With r²SCAN+rVV10, we obtain for polar orthorhombic HfO2 (No. 29) with 3.12% of the anions replaced by N and 1.56% of the O sites vacant to balance charge ((001) film at 0% biaxial strain, Hf32O61N2 cell) an effective coordination number of Hf of 6.7, a mean bond length of Hf of 2.131 Å, an effective coordination number of O of 3.4, a mean bond length of O of 2.130 Å, an effective coordination number of N of 3.8 and a mean bond length of N of 2.120 Å.